HSE06 hybrid DFT gives neutral antisite Ta on the vanadium sublattice (Ta(V)) in orthorhombic Ru5Ta2V in Pbam, orthorhombic (pure-element reservoirs, 32-atom supercell) (remark: doubtful: it includes the strain energy of another functional's geometry) a ΔEf of -0.20 eV.
GGA-PBEsol gives a neutral K vacancy (V(K)) (4-fold site) in monoclinic Fe2K6O5 in Cm, monoclinic (pure-element reservoirs, 26-atom supercell) (remark: doubtful: a label or description may not fit the structure that was computed) a ΔEf of 0.65 eV.
SevenNet-l3i5 (machine-learned potential) predicts that a neutral Ni vacancy (V(Ni)) (site 1 of 4) in hexagonal Ge4Ni7 in P-6m2, hexagonal (Ni-rich limit, 33-atom supercell) has a ΔEf of 0.06 eV.
PET-OMat-S (machine-learned potential) gives neutral interstitial H (H(i)) in tetragonal AlMgZr2 in I4/mmm, tetragonal (pure-element reservoirs, 32-atom supercell) a ΔEf of -0.46 eV.
r2SCAN+D4 predicts that a neutral Cu interstitial in InGa3As4 in Pmm2 (32-atom cell, from the pure elements) (remark: doubtful: the cell, or its vacuum, may be too small for this result) has a ΔEf of 2.23 eV.
r2SCAN meta-GGA gives neutral antisite Fe on the Al sublattice (Fe(Al)) (14-fold site) in monoclinic Al8Fe4Zr in C2/m, monoclinic (pure-element reservoirs, 26-atom supercell) a ΔEf of 0.63 eV.
r2SCAN meta-GGA gives neutral interstitial H (H(i)) in tetragonal GaSbZr4 in P4/mcc, tetragonal (pure-element reservoirs, 24-atom supercell) a ΔEf of -0.79 eV.
GGA-PBEsol predicts that a neutral Ta vacancy (site 1 of 3) in Ta7Cr in R-3m (32-atom cell, Cr-rich) has a ΔEf of 3.47 eV.
r2SCAN meta-GGA predicts that a neutral S vacancy (V(S)) in tetragonal BiOS in I4/mmm, tetragonal (pure-element reservoirs, 30-atom supercell) has a ΔEf of 0.54 eV.
mBEEF gives a neutral Ca vacancy (V(Ca)) in tetragonal Ca2Ga3Pd4Sb in P-4m2, tetragonal (pure-element reservoirs, 30-atom supercell) (remark: doubtful: it includes the strain energy of another functional's geometry) a ΔEf of 3.18 eV.
GGA-PBEsol predicts that a neutral Ge vacancy (Vac(Ge)) in cubic AlGeV6 in Pm-3, cubic (pure-element reservoirs, 32-atom supercell) has a ΔEf of 4.72 eV.
r2SCAN+rVV10 gives a neutral Pb vacancy (V(Pb)) (site 1 of 4) in monoclinic Pb4S3Te in Pm, monoclinic (pure-element reservoirs, 32-atom supercell) a ΔEf of 2.49 eV.
HSE06 hybrid DFT gives a neutral Mg vacancy in MgHg3Te4 in Pmn21 (32-atom cell, from the pure elements) (remark: doubtful: it includes the strain energy of another functional's geometry) a ΔEf of 3.80 eV.
r2SCAN meta-GGA gives a neutral W vacancy (V(W)) (site 1 of 2) in trigonal C5Si2TiW2 in P3m1, trigonal (pure-element reservoirs, 40-atom supercell) a ΔEf of 2.06 eV.
r2SCAN meta-GGA predicts that a neutral P vacancy (V(P)) (site 1 of 3) in trigonal Al5GaP6 in P31m, trigonal (pure-element reservoirs, 36-atom supercell) (remark: doubtful) has a ΔEf of 4.36 eV.
DFT-LDA predicts that neutral antisite Al on the Ni sublattice (Al(Ni)) in hexagonal Al3LaNi2 in P6/mmm, hexagonal (pure-element reservoirs, 54-atom supercell) (remark: doubtful: it includes the strain energy of another functional's geometry) has a ΔEf of 0.25 eV.